Calculated properties

compound, symmetry, case, theory, remark, "calculated least direct gap by G0W0, before the exciton [eV]"
Na3La(O2)3, P1, gap: G0W0, G0W0@r²SCAN, -, 6.45
Ba2 F7 H1 Mo2 O5, P1, gap: G0W0, G0W0@r²SCAN, -, 6.43
As2 S9, R32, gap: G0W0, G0W0@r²SCAN, -, 4.03
K2 N2 O5, P1, gap: G0W0, G0W0@r²SCAN, -, 7.36
Al2 Bi8 Cr1 O36 Si9, Pm, gap: G0W0, G0W0@r²SCAN, may be a smaller cell's indirect gap, 3.88